Computed values

At the r2SCAN meta-GGA level, LaLuCo2Si2 (#74) shows a lattice constant a of 5.437 Å, a lattice constant b of 5.451 Å, a density of 7.295 g/cm³, a mean distance to the nearest neighbour of 2.497 Å, a shortest distance from La to its first shell of neighbours of 3.002 Å and a longest distance from La to its first shell of neighbours of 3.956 Å.